At the r2SCAN level, the (001) facet of monoclinic Ga4Mg2Y in C2/c, no. 15 (11.5 Å thick layer) shows a mean density of states in a window of roughly ±0.2 eV centred on EF of 0.441 states/eV per atom.

At the HSE06 level, a neutral Pt_{B} center in triclinic B2CaPdPt6Sr2 in P-1, no. 2 (36-atom supercell, elemental reference states) (remark: doubtful: it includes the strain energy of another functional's geometry) shows an energy of formation of 4.16 eV.

At the r2SCAN level, orthorhombic InLiMgO3 in Imm2, no. 44 shows a conduction-band effective mass of 0.33 m_e.

According to GW (G0W0 from r2SCAN), the (11-20) surface of LiN3 in R-3m (4.9 Å film) (remark: doubtful) has a calculated energy gap of 8.26 eV.

According to r2SCAN, a film with its surfaces parallel to the (101) planes of CoFe4Si (thickness ≈ 11 Å, indices referred to the ordered cell, Ni substituted for the outermost Fe) has a vacuum work function of 4.27 eV.

At the PBEsol level, the (11-20) facet of rhombohedral Bi2PtSe in R-3m, no. 166 (5.9 Å thick layer) shows a mean density of states in a window of roughly ±0.2 eV centred on EF of 0.517 states/eV per atom.

According to r2SCAN, a Mg_{Pb} center in trigonal LaPbPd in P31m, no. 157 (site fraction 1/9) has a ΔE_sub of 0.49 eV.

At the PBEsol level, Cu2InAlSe4 in I-42m (remark: without LO-TO splitting) shows a highest-frequency Γ mode without LO–TO splitting of 366 1/cm.

According to r2SCAN, a neutral V_{Rh} center (12-fold site) in hexagonal Rh9Si2Sn3Y3 in P-62m, no. 189 (34 atoms per supercell) has an average outward relaxation of the first-neighbor shell around the defect of -0.022 Å and a greatest distance moved by any host atom of 0.104 Å.

At the HSE06 level, a neutral Ti_{V} center in rhombohedral FeTi2V3 in R-3m, no. 166 (24-atom supercell, elemental reference states) (remark: doubtful: it includes the strain energy of another functional's geometry) shows an energy of formation of 0.53 eV.

At the HSE06 level, rhombohedral Ba3NiO4 in R-3c, no. 167 shows a largest on-site spin moment of 1.418 Bohr magnetons.

At the HSE06 level, monoclinic FeNbO6Ta in Cm, no. 8 shows a calculated energy gap of 3.21 eV.

According to r2SCAN, the (001) facet of rock-salt BiGd (12.6 Å thick layer) has a largest on-site spin moment of 6.806 Bohr magnetons.

According to rVV10, an isolated sheet of rhombohedral MgTe in R-3m, no. 166 (number of layers: 4) has an E_vac − E_VBM of 5.57 eV.

At the LDA level, the (001) facet of cubic AsNp in Fm-3m, no. 225 (5.7 Å thick layer) shows a magnetic moment per atom of 1.96 Bohr magnetons per atom.

At the r2SCAN level, a Sc_{Nb} center (next to 2 Al, 6 Mo and 6 Nb) in monoclinic AlMo5Nb6 in C2/m, no. 12 (site fraction 1/12) shows a ΔE_sub of 0.61 eV.

At the HSE03 level, tetragonal FMnRaSb in P4/nmm, no. 129 (remark: not the ground state) shows a largest on-site spin moment of 4.450 Bohr magnetons.

At the PBEsol level, Au substituting for Ag (13-fold site) in BaMg2Ag4Zn in R-3m (1 in 16) shows a ΔE_sub of -0.62 eV.

According to HLE17, an Y_{Sr} center in orthorhombic O2Sr in Cmcm, no. 63 (site fraction 1/12) has a M_tot per cell of 0.957 Bohr magnetons and a largest on-site spin moment of 0.454 Bohr magnetons.

At the vdW-DF-cx level, the (010) facet of monoclinic As2CsInMg in C2/m, no. 12 (8.8 Å thick layer) (remark: doubtful: it includes the strain energy of another functional's geometry) shows a surface formation energy of 0.55 J/m².

According to LDA, a neutral O_{i} center in rhombohedral SSbTi2 in R3m, no. 160 (52 atoms per supercell) has a mean density of states in a window of roughly ±0.4 eV centred on EF of 0.714 states/eV per atom.

At the PBEsol+DMFT level, a film with its surfaces parallel to the (001) planes of LaPd4Sn6 (thickness ≈ 10 Å, indices referred to the ordered cell, In substituted for the outermost Sn) shows a largest screened d-shell local moment in the paramagnetic phase of 0.013 Bohr magnetons, an instantaneous d-shell moment (maximum over sites) of 0.670 Bohr magnetons and an effective mass enhancement of 1.004.

According to MACE-MPA-0 (machine-learned potential), monoclinic Al2Cu2Ni in Cm, no. 8 has a modulus of rigidity (Hill average) of 49.17 GPa, a polycrystalline Young's modulus (Hill) of 131.2 GPa, an isotropic Poisson ratio (VRH) of 0.334, a polycrystalline longitudinal sound velocity of 5.568 km s⁻¹, a transverse elastic wave velocity in the polycrystal of 2.778 km s⁻¹ and a Debye characteristic temperature from elastic data of 399.9 K.

According to optB88-vdW, Ga substituting for Al (site 1 of 5) in MgLa2Al7 in P-4m2 (1 in 28) (remark: doubtful: it includes the strain energy of another functional's geometry) has a ΔE_sub of -0.01 eV.